Sc4SbS2 [#63] / r²SCAN / reflectance (450 nm) 33 % / reflectance (550 nm) 44 % / reflectance (633 nm) 46 % / reflectance (650 nm) 47 %
Zn2Au4YCa [#123] / r²SCAN / reflectance (450 nm) 70 % / reflectance (550 nm) 80 % / reflectance (633 nm) 84 % / reflectance (650 nm) 85 %
Fe4ZrP12 [#204] / r²SCAN / reflectance (450 nm) 46 % / reflectance (550 nm) 46 % / reflectance (633 nm) 46 % / reflectance (650 nm) 46 %
Ga2MnBaGe [#123] / r²SCAN / reflectance (450 nm) 51 % / reflectance (550 nm) 49 % / reflectance (633 nm) 52 % / reflectance (650 nm) 52 %
TiPd4 [I4/m] / r²SCAN / reflectance (450 nm) 72 % / reflectance (550 nm) 68 % / reflectance (633 nm) 59 % / reflectance (650 nm) 59 %
Ti [#69] / r²SCAN / reflectance (450 nm) 48 % / reflectance (550 nm) 43 % / reflectance (633 nm) 50 % / reflectance (650 nm) 51 %
NbZr3C4 [#65] / r²SCAN / reflectance (450 nm) 41 % / reflectance (550 nm) 41 % / reflectance (633 nm) 40 % / reflectance (650 nm) 39 %
Sn4AgRh3Ba2 [#115] / r²SCAN / reflectance (450 nm) 41 % / reflectance (550 nm) 52 % / reflectance (633 nm) 61 % / reflectance (650 nm) 61 %
Zr3IrPd2 [Cmmm] / r²SCAN / reflectance (450 nm) 41 % / reflectance (550 nm) 49 % / reflectance (633 nm) 59 % / reflectance (650 nm) 61 %
YMgPtCu [F-43m] / r²SCAN / reflectance (450 nm) 31 % / reflectance (550 nm) 54 % / reflectance (633 nm) 68 % / reflectance (650 nm) 70 %
HfCu4In [F-43m] / r²SCAN / reflectance (450 nm) 62 % / reflectance (550 nm) 72 % / reflectance (633 nm) 72 % / reflectance (650 nm) 71 %
Ta3SnSe6 [#193] / r²SCAN / reflectance (450 nm) 37 % / reflectance (550 nm) 33 % / reflectance (633 nm) 37 % / reflectance (650 nm) 37 %
Au6Zn8Ga [R-3] / r²SCAN / reflectance (450 nm) 62 % / reflectance (550 nm) 63 % / reflectance (633 nm) 66 % / reflectance (650 nm) 66 %
AuSrGe3 [#107] / r²SCAN / reflectance (450 nm) 54 % / reflectance (550 nm) 53 % / reflectance (633 nm) 54 % / reflectance (650 nm) 55 %
ZnNi2HfSb2 [#122] / r²SCAN / reflectance (450 nm) 48 % / reflectance (550 nm) 49 % / reflectance (633 nm) 47 % / reflectance (650 nm) 48 %
Mg5BaSi2 [#71] / r²SCAN / reflectance (450 nm) 58 % / reflectance (550 nm) 55 % / reflectance (633 nm) 52 % / reflectance (650 nm) 51 %
AlRu6Nb5 [#71] / r²SCAN / reflectance (450 nm) 58 % / reflectance (550 nm) 59 % / reflectance (633 nm) 57 % / reflectance (650 nm) 57 %
PdNbTiHf [#99] / r²SCAN / reflectance (450 nm) 50 % / reflectance (550 nm) 61 % / reflectance (633 nm) 63 % / reflectance (650 nm) 64 %
AgMnCr4S8 [F-43m] / r²SCAN / reflectance (450 nm) 33 % / reflectance (550 nm) 32 % / reflectance (633 nm) 32 % / reflectance (650 nm) 31 %
Zn3Ni [#221] / r²SCAN / reflectance (450 nm) 56 % / reflectance (550 nm) 47 % / reflectance (633 nm) 44 % / reflectance (650 nm) 42 %
GaAuY [#62] / r²SCAN / reflectance (450 nm) 41 % / reflectance (550 nm) 48 % / reflectance (633 nm) 52 % / reflectance (650 nm) 54 %
Cu2PtBa [#160] / r²SCAN / reflectance (450 nm) 48 % / reflectance (550 nm) 47 % / reflectance (633 nm) 45 % / reflectance (650 nm) 46 %
In3MgCa [#119] / r²SCAN / reflectance (450 nm) 63 % / reflectance (550 nm) 59 % / reflectance (633 nm) 61 % / reflectance (650 nm) 60 %
Rh2SrSi2 [#70] / r²SCAN / reflectance (450 nm) 37 % / reflectance (550 nm) 39 % / reflectance (633 nm) 41 % / reflectance (650 nm) 44 %